According to PET-OMAD-S (machine-learned potential), cubic Ga4As3P [P-43m, No. 215] has a Vickers hardness (empirical model) of 5.838 GPa, a longitudinal acoustic velocity (polycrystalline average) of 4.849 km/s, a transverse elastic wave velocity in the polycrystal of 2.770 km/s and a θD from elastic constants of 326.9 K. According to DFT-LDA, Ge5C3 [P-43m] has a Vickers hardness (empirical model) of 15.06 GPa, a longitudinal acoustic velocity (polycrystalline average) of 6.885 km/s, a transverse elastic wave velocity in the polycrystal of 4.144 km/s and a θD from elastic constants of 562.6 K. Experiment gives InAs (F-43m) a longitudinal speed of sound of 4.2 km/s and a transverse speed of sound of 2.35 km/s. Experiment gives InAs (sphalerite, F-43m) a Vickers hardness of 3.3 GPa. Experiment gives InAs (zincblende, F-43m) a Debye temperature of 251 K (0 K, from elastic constants). At the PET-OMat-S (machine-learned potential) level, cubic indium(III) arsenide [Pa-3, No. 205] shows a Vickers hardness (empirical model) of 3.689 GPa, a longitudinal acoustic velocity (polycrystalline average) of 3.670 km/s, a transverse elastic wave velocity in the polycrystal of 2.045 km/s and a θD from elastic constants of 226.1 K.